DFT results

Formula; Symmetry; Theory; Calculated excess of the least direct gap over the band gap by DD-RSH-CAM [eV]
Cd₂ZnSe₂S; Cmc2₁, orthorhombic; DD-RSH-CAM with spin-orbit coupling; 0.00
NaGeBO₄; I4̄, tetragonal; DD-RSH-CAM with spin-orbit coupling; 0.33
Ba2ZnTeO6; Fm-3m; DD-RSH-CAM with spin-orbit coupling; 0.00
RbLiHgS₂; I4̄m2, tetragonal; DD-RSH-CAM with spin-orbit coupling; 0.00
chalcopyrite ZnGeP2; I-42d; DD-RSH-CAM with spin-orbit coupling; 0.12
ZnAlAsSe; R3m; DD-RSH-CAM with spin-orbit coupling; 0.00
alpha-RbN₃; -; DD-RSH-CAM with spin-orbit coupling; 0.00
GaAl3N4; Pm; DD-RSH-CAM with spin-orbit coupling; 0.00
monoclinic InVO₄; C2/m, monoclinic; DD-RSH-CAM with spin-orbit coupling; 0.10
Ca2PN3; Cmce; DD-RSH-CAM; 0.04
Sc₂TiO₅; Cmc2₁, orthorhombic; DD-RSH-CAM; 0.05
In4AsP3; Amm2; DD-RSH-CAM with spin-orbit coupling; 0.00
Pd2S3; Pmmn; DD-RSH-CAM with spin-orbit coupling; 0.06
Ba₂O(SeO₄); C2/m, monoclinic; DD-RSH-CAM with spin-orbit coupling; 0.03
Al2SiS; I-42d; DD-RSH-CAM; 0.39
AgCd₂AlTe₄; I4̄2m, tetragonal; DD-RSH-CAM with spin-orbit coupling; 0.00
MgSiAsP; I2₁2₁2₁, orthorhombic; DD-RSH-CAM with spin-orbit coupling; 0.00
LaAgZnAs2; P21/m; DD-RSH-CAM with spin-orbit coupling; 0.11
MgIn₂Se₂S₂; R3̄m, rhombohedral; DD-RSH-CAM with spin-orbit coupling; 0.00
Ca4CdO5; C2/m; DD-RSH-CAM with spin-orbit coupling; 0.16